Computed values

According to HSE06, monoclinic Au$_{4}$Ag$_{2}$Li$_{2}$Cd (#12) has a computed electronic band gap of 0.0 eV.

According to SOGGA, an indium-for-silver substitution (InAg) in tetragonal Pt$_{9}$AgCu$_{2}$ (#123) (1 of 4 replaced) (remark: doubtful: it includes the strain energy of another functional's geometry) has an energy of substitution of -1.5 eV.

According to PBEsol, hexagonal LaZnAsN (#186) has an average volume per atom of 20 Å³ per atom.

According to PBEsol, a (010)-oriented orthorhombic Mo$_{3}$Ag surface (#65) (4.3-Å-thick slab) has a computed electronic band gap of 0.0 eV.

At the PET-OMAD-S (machine-learned potential) level, W4Os8GaSn3 (I4/mmm) shows a θ$_{D}$ from elastic constants of 322.4 K.

According to SevenNet-0 (machine-learned potential), orthorhombic La$_{2}$NiSb (#62) has a heat of formation of -0.8 eV per atom.

At the PET-OMat-S (machine-learned potential) level, rhombohedral Sc$_{4}$Au$_{2}$AgGa (#166) shows a second-order elastic constant C$_{44}$ of 28.59 GPa, a ν (Hill average) of 0.336, an aggregate compressional wave velocity V$_{P}$ of 4.118 km/s, a polycrystalline transverse sound velocity of 2.048 km/s and a θ$_{D}$ from elastic constants of 253.1 K.

At the PET-MAD-S 1.6 (machine-learned potential) level, tetragonal Tl$_{2}$CdGeS$_{4}$ (#121) shows a heat of formation of -0.6 eV per atom.

At the BEEF-vdW level, the (100) surface of Ir3Co (Imm2) (5.4 Å film) shows a workfunction of 5.1 eV.

At the HSE06 level, the (100) surface of MgPb2Sn2Se5 (Imm2) (8.3 Å film) shows a mean nearest-neighbour (NN) spacing of 2.714 Å, a geometric slab thickness excluding atomic radii of 6.568 Å and a minimum interatomic distance of 2.509 Å.

At the r2SCAN level, a (010) film of Ti5In (about 12 Å thick, with Zr for the outermost Ti) shows a magnetization M of 0.1 μB/atom.

According to LDA, a (100)-oriented orthorhombic SnGeTe$_{2}$ surface (#43) (10.8-Å-thick slab) has a conduction band minimum below the vacuum level of 4.6 eV.

At the HSE06 level, a (101)-oriented tetragonal La$_{2}$Au$_{2}$Al surface (#127) (10.8-Å-thick slab) shows a computed electronic band gap of 0.0 eV.

According to r2SCAN, a vanadium-for-titanium substitution in ordered inverse spinel zinc orthotitanate (1 of 4 replaced) has an energy of substitution of 2.2 eV.

At the MS0 level, a (010)-oriented monoclinic FrRbO$_{4}$ surface (#12) (4.3-Å-thick slab) (remark: doubtful: it includes the strain energy of another functional's geometry) shows a surface formation energy of 0.2 J m-2.

According to LDA, neutral antisite copper on the gold sublattice (CuAu) (site 1 of 2) in trigonal Au$_{3}$Cu$_{5}$Sn$_{8}$ (#164) (48-atom cell, chemical potentials of the pure elements) (remark: doubtful: it includes the strain energy of another functional's geometry) has an energy of formation of 0.6 eV.

According to r2SCAN, a strontium-for-lanthanum substitution (SrLa) in perovskite lanthanum lutetium oxide (1 of 8 replaced) has an energy of substitution of 3.7 eV.

According to r2SCAN, a neutral strontium vacancy (VSr) (18-fold site) in monoclinic Sr$_{5}$Ga$_{9}$ (#12) (42-atom supercell, Sr-rich conditions) has an energy of formation of 1.3 eV.

At the MACE-MPA-0 (machine-learned potential) level, PdNiGe2 (P21/m) shows a G$_{VRH}$ of 42.31 GPa, a Hill-averaged Young's modulus of 113.0 GPa, a ν (Hill average) of 0.335, an aggregate compressional wave velocity V$_{P}$ of 4.477 km/s, a polycrystalline transverse sound velocity of 2.230 km/s and a θ$_{D}$ from elastic constants of 301.1 K.

According to r2SCAN, tetragonal LaCr$_{2}$P$_{2}$ (#139) (remark: doubtful) has a second-order elastic constant C$_{44}$ of 57.44 GPa, a ν (Hill average) of 0.249, an aggregate compressional wave velocity V$_{P}$ of 5.361 km/s, a polycrystalline transverse sound velocity of 3.098 km/s and a θ$_{D}$ from elastic constants of 392.4 K.

At the LDA level, tetragonal Ca$_{3}$PBr$_{2}$Cl (#123) shows an average volume per atom of 26 Å³ per atom.

According to r2SCAN, tetragonal FeCoPd$_{6}$ (#123) has an electronic density of states near the Fermi level (within about 0.4 eV) of 0.819 states/eV per atom, a spin polarization around the Fermi energy of -46.86 % and a maximum atom-resolved spin moment of 3.508 μ_B.

At the HISS level, a (101)-oriented tetragonal BaFe$_{2}$Si$_{2}$ surface (#139) (3.8-Å-thick slab) (remark: doubtful) shows a spin polarization around the Fermi energy of 52.50 %.

At the HSE06 level, the (110) surface of BaIrIn2 (Cmcm) (12.3 Å film) (remark: doubtful) shows an electronic density of states near the Fermi level (within about 0.2 eV) of 0.595 states/eV per atom.

According to r²SCAN+D3(BJ), the neutral bismuth self-interstitial (Bi$_{i}$) in ikunolite (Bi$_{4}$S$_{3}$) (28-atom supercell, Bi-rich conditions) has an energy of formation of 1.8 eV.

According to HISS, a vanadium-for-chromium substitution (site 2 of 4) in trigonal Ta$_{3}$WCr$_{8}$ (#156) (1 of 24 replaced) has an electronic density of states near the Fermi level (within about 0.4 eV) of 0.522 states/eV per atom.

At the optB88-vdW level, a (11-20)-oriented trigonal CsScMnBr$_{6}$ surface (#149) (13.6-Å-thick slab) shows a magnetization M of 0.6 μB/atom.

According to PBEsol+DMFT, a neutral K vacancy in K2BaMnV2O8 (P-3m1) (28-atom cell) has a highest long-lived on-site d-electron moment in the paramagnetic (PM) phase of 4.801 μ_B and a largest instantaneous d-shell magnetic moment of 4.823 μ_B.

At the AM05 level, a neutral aluminum vacancy (VAl) in monoclinic Ag$_{2}$AlTe$_{3}$ (#9) (36-atom cell, chemical potentials of the pure elements) (remark: doubtful: it includes the strain energy of another functional's geometry) shows an energy of formation of 2.1 eV.

At the PBEsol level, the (11-20) surface of RuCo3Ni3 (R3m) (5.0 Å film) shows a workfunction of 4.6 eV.

According to PBEsol, orthorhombic PtPdSi$_{2}$ (#26) has a computed electronic band gap of 0.0 eV.

According to PET-MAD-S 1.6 (machine-learned potential), monoclinic Rb$_{4}$In$_{4}$Po$_{3}$Te (#8) has a G$_{VRH}$ of 10.83 GPa, a Hill-averaged Young's modulus of 27.28 GPa, a Γ-point frequency of the computational cell's topmost phonon branch of 162.3 cm⁻¹, a RbInPo–RbInTe mixing energy (Cmcm endmembers as reference) of -0.640 meV/atom, a ν (Hill average) of 0.259 and an aggregate compressional wave velocity V$_{P}$ of 2.521 km/s.